HSE06-D3(BJ)//r²SCAN+rVV10 run on OH-terminated amorphous SiO2 (4.1 OH nm⁻²), reaction O-H* + HfCp(OMe)3 → O-Hf(C5H5)(OMe)2* + MeOH (HfCp(OMe)3 = (cyclopentadienyl)trimethoxohafnium) at a full inhibitor layer of acetic acid (bound by AcOH + OH* → C2H3O2* + H2O; 3.4 per nm²), less one molecule per cell,, simulation cell cross-section 1.45 nm² (remark: not checked against measurements; one patch of a glass that a learned potential made; the slab has a lower form) finished: transition-state level, with the zero of energy at the separated reactants = -0.63 eV, Ea from the adsorbed state = 0.41 eV, inhibitor-induced shift in transition-state energy (inhibited minus uninhibited surface, each at its best site) = 0.54 eV, ΔE, separated reactants → adsorbed products = -1.26 eV, reaction energy from the separated reactants to the separated products = -0.85 eV